H_i near the a-La₂O₃/a-SiO₂ interface, d = 3.5 Å from interface 2 into a-SiO₂, bonding: 1 O (q = +1), 1 Si (q = -1) by TASK (remark: one site in one model; includes a wider rearrangement of the stack; its depth differs with its charge; the same calculation in HSE06 missed its lab check) => transition level above valence band of amorphous La2O3 (+1/-1) 2.72 eV